Calculated properties

compound & case & theory & remark & quadrupole coupling C_Q of ¹⁷O [MHz] & field-gradient asymmetry η \\
\hline
amorphous InGaZnO4 & O atom (bonded to 3 In and 1 Zn; 3.13 Å from the defect) at an O vacancy (charge 0; the missing O was bonded to 2 In and 1 Zn; nearest metals In at 1.7 Å, In at 2.0 Å, Zn at 2.6 Å, Ga at 3.4 Å and Ga at 3.7 Å) & r2SCAN & such values missed their lab check; a learned potential made the glass & -1.61 & 0.42 \\